{"formula": "Ti4AuC2As", "sg": "P-6m2", "case": "uniaxial strain ε = +4.5% along [11-20]", "xc": "r²SCAN", "mean transverse normal strain [%]": -1.359}
{"formula": "SrCuMnGe2", "sg": "I-4m2", "case": "uniaxial strain ε = +3% along [001]", "xc": "PBEsol", "mean transverse normal strain [%]": -0.922}
{"formula": "In4SnSe8", "sg": "R3m", "case": "uniaxial strain ε = -1.5% along [1-100]", "xc": "r²SCAN", "mean transverse normal strain [%]": 0.572}
{"formula": "MgZnSe2", "sg": "P3m1", "case": "uniaxial strain ε = +4.5% along [0001]", "xc": "r²SCAN", "mean transverse normal strain [%]": -1.081}
{"formula": "CsRbNbCl4Br2", "sg": "I-4m2", "case": "uniaxial strain ε = +3% along [001]", "xc": "r²SCAN", "mean transverse normal strain [%]": -0.818}
{"formula": "V2NbGa2", "sg": "P4/mbm", "case": "uniaxial strain ε = -0.8% along [110]", "xc": "r²SCAN", "mean transverse normal strain [%]": 0.232}
{"formula": "Cr8Al", "sg": "I4/mmm", "case": "uniaxial strain ε = +0.5% along [001]", "xc": "r²SCAN", "mean transverse normal strain [%]": -0.114}
{"formula": "Mg2SiO4", "sg": "P-3m1", "case": "uniaxial strain ε = -0.75% along [1-100]", "xc": "r²SCAN", "mean transverse normal strain [%]": 0.195}
{"formula": "AlB2-type TaB2", "sg": "P6/mmm", "case": "uniaxial strain ε = -1.5% along [0001]", "xc": "r²SCAN", "mean transverse normal strain [%]": 0.417}
{"formula": "TaTiCo2", "sg": "P4/mmm", "case": "uniaxial strain ε = -4.5% along [001]", "xc": "r²SCAN", "mean transverse normal strain [%]": 1.607}
{"formula": "Ga2Al4N3As3", "sg": "P3m1", "case": "uniaxial strain ε = -0.8% along [1-100]", "xc": "PBEsol", "mean transverse normal strain [%]": 0.244}
{"formula": "In4Ga3AlAs8", "sg": "P-4m2", "case": "uniaxial strain ε = -3% along [110]", "xc": "HSE06", "mean transverse normal strain [%]": 0.952}
{"formula": "Hf2Ni2AlAs", "sg": "I-42d", "case": "uniaxial strain ε = +1% along [001]", "xc": "HSE06", "mean transverse normal strain [%]": -0.252}
{"formula": "SnC", "sg": "P6_3mc", "case": "uniaxial strain ε = +0.8% along [11-20]", "xc": "r²SCAN", "mean transverse normal strain [%]": -0.164}
{"formula": "CdZnGe2As4", "sg": "I-4", "case": "uniaxial strain ε = +0.8% along [001]", "xc": "HSE06", "mean transverse normal strain [%]": -0.264}
{"formula": "rhombohedral BiAlO3", "sg": "R3c", "case": "+1.2% uniaxial strain along [11-20]", "xc": "HSE06", "mean transverse normal strain [%]": -0.300}
{"formula": "Cd5S4Se", "sg": "I4/m", "case": "uniaxial strain ε = +1% along [001]", "xc": "r²SCAN", "mean transverse normal strain [%]": -0.273}
{"formula": "Sb2Se2Te", "sg": "R-3m", "case": "uniaxial strain ε = -1% along [0001]", "xc": "HSE06+D3", "mean transverse normal strain [%]": 0.153}
{"formula": "Ni6CuGe", "sg": "P-6m2", "case": "uniaxial strain ε = +3% along [1-100]", "xc": "PBEsol", "mean transverse normal strain [%]": -0.961}
{"formula": "ZrIr6Al", "sg": "P4/mmm", "case": "uniaxial strain ε = -2% along [001]", "xc": "r²SCAN", "mean transverse normal strain [%]": 0.775}
{"formula": "Pb3Sn3S4Se2", "sg": "P3m1", "case": "uniaxial strain ε = -3% along [11-20]", "xc": "r²SCAN", "remark": "doubtful: the cells may differ in a second way, such as a distortion that only some of them made, so their differences needn't come from the stated change", "mean transverse normal strain [%]": 1.608}
{"formula": "Pb2CGe", "sg": "R3m", "case": "uniaxial strain ε = -0.75% along [0001]", "xc": "r²SCAN", "mean transverse normal strain [%]": 0.194}
{"formula": "Be2Hf", "sg": "P6/mmm", "case": "uniaxial strain ε = +2.25% along [11-20]", "xc": "r²SCAN", "mean transverse normal strain [%]": -0.382}
{"formula": "GaCoF6", "sg": "R-3", "case": "+0.75% uniaxial strain along [0001]", "xc": "r²SCAN", "mean transverse normal strain [%]": -0.390}